Computed values

Task: estimate the SevenNet-0+D3(BJ) (machine-learned potential) result for CdMnSe₂ in R3m (remark: not the ground state; without LO-TO splitting).
Answer: ω_max(Γ) 220 cm-1

Task: estimate the MACE-MPA-0 (machine-learned potential) result for Pt₅Ag₃ in R-3m (remark: without LO-TO splitting).
Answer: ω_max(Γ) 201 cm-1

Task: estimate the PET-OMAD-S (machine-learned potential) result for W₂P₃ in C2/m (remark: without LO-TO splitting).
Answer: ω_max(Γ) 466 cm-1

Task: estimate the DFT (PBEsol) result for AgTeS2 in Pmn21 (remark: without LO-TO splitting).
Answer: ω_max(Γ) 361 cm-1

Task: estimate the SevenNet-0+D3(BJ) (machine-learned potential) result for C₄H₇N₃S₂ in P2₁/c (remark: doubtful: it relaxed to a cell whose proportions differ from the given one's by over 8%; without LO-TO splitting).
Answer: ω_max(Γ) 3164 cm-1

Q: What does DFT (PBEsol) give for RuAuP in F-43m (remark: without LO-TO splitting)?
A: The ω_max(Γ) is 286 cm-1.

Q: What does DFT (PBEsol) give for AgScTeS in I2₁2₁2₁ (remark: without LO-TO splitting)?
A: The ω_max(Γ) is 336 cm-1.

Task: estimate the MACE-MPA-0+D3(BJ) (machine-learned potential) result for InAlS2Se in Cmc21 (remark: without LO-TO splitting).
Answer: ω_max(Γ) 460 cm-1

Task: estimate the PET-OMat-S (machine-learned potential) result for ScTi₄Mg₅ in P4/mmm (remark: without LO-TO splitting).
Answer: ω_max(Γ) 270 cm-1

Q: What does DFT (PBEsol) give for Hf₃ZrSi₂Te₂ in P3m1 (remark: without LO-TO splitting)?
A: The ω_max(Γ) is 395 cm-1.

Q: What does SevenNet-0 (machine-learned potential) give for BaCaScNbO₆ in R3 (remark: without LO-TO splitting)?
A: The ω_max(Γ) is 759 cm-1.

Q: What does SevenNet-0 (machine-learned potential) give for Mg2HfTiIr2Zn2 in P-4m2 (remark: without LO-TO splitting)?
A: The ω_max(Γ) is 268 cm-1.

Q: What does SevenNet-l3i5 (machine-learned potential) give for Mo3Fe2 in P4/mmm (remark: without LO-TO splitting)?
A: The ω_max(Γ) is 216 cm-1.

Q: What does MACE-MPA-0 (machine-learned potential) give for TaNi₇ in P-6m2 (remark: without LO-TO splitting)?
A: The ω_max(Γ) is 262 cm-1.

Task: estimate the DFT (PBEsol) result for KH₂PO₃S in Cm (+1% isotropic strain within the (001) plane) (remark: without LO-TO splitting).
Answer: ω_max(Γ) 2328 cm-1

Q: What does MEAM (force field) give for MnNi₅ in Cmmm (remark: without LO-TO splitting)?
A: The ω_max(Γ) is 317 cm-1.

Task: estimate the SevenNet-0 (machine-learned potential) result for ReCo₂Si in Fm-3m (remark: without LO-TO splitting).
Answer: ω_max(Γ) 239 cm-1

Task: estimate the rev-vdW-DF2 result for HSbTe₂ in C2/m (remark: without LO-TO splitting).
Answer: ω_max(Γ) 1897 cm-1

Task: estimate the vdW-DF-cx result for Cu3PS4 in P-43m (remark: without LO-TO splitting).
Answer: ω_max(Γ) 422 cm-1
As measured, Cu3PS4 (Pmn21) has a highest zone-centre phonon of 539 cm⁻¹ (298 K, A' mode, IR and Raman).

Q: What does DFT (PBEsol) give for Ni₄CuIn in F-43m (remark: without LO-TO splitting)?
A: The ω_max(Γ) is 402 cm-1.

Q: What does rev-vdW-DF2 give for Mn₂GeCl₆ in P-31m (remark: without LO-TO splitting)?
A: The ω_max(Γ) is 238 cm-1.

Task: estimate the MACE-MPA-0 (machine-learned potential) result for NaBa₂O₆Cl in Fm-3m (remark: without LO-TO splitting).
Answer: ω_max(Γ) 528 cm-1

Q: What does PET-OMat-S (machine-learned potential) give for AuHg₂GaSe₃S in Cm (remark: without LO-TO splitting)?
A: The ω_max(Γ) is 286 cm-1.

Task: estimate the PET-OMat-S (machine-learned potential) result for IrCuO₄ in I4₁md (remark: without LO-TO splitting).
Answer: ω_max(Γ) 721 cm-1